[HSEsol] InOCl (indium oxychloride) (R-3m, no. 166): theoretical bandgap energy = 3.9 eV
[hybrid DFT (HSE06)] Tl2LuYO4 (P3m1, no. 156): theoretical bandgap energy = 2.6 eV
[hybrid DFT (HSE06)] antifluorite Li2Te (Fm-3m): theoretical bandgap energy = 3.2 eV
[DFT (r2SCAN)] NaAg(CN)2 (C2/c): theoretical bandgap energy = 2.8 eV
[DD-RSH-CAM with spin-orbit coupling] Hg2P2Se6 (C2/c, no. 15): theoretical bandgap energy = 2.2 eV
[DFT-PBEsol] LuPtSn (P-62m, no. 189): theoretical bandgap energy = 0.0 eV
[DFT (r2SCAN)] KLa2Pt3As3 (P-6m2, no. 187): theoretical bandgap energy = 0.0 eV
[hybrid DFT (HSE06)] SrSe15O31 (Pm, no. 6): theoretical bandgap energy = 4.5 eV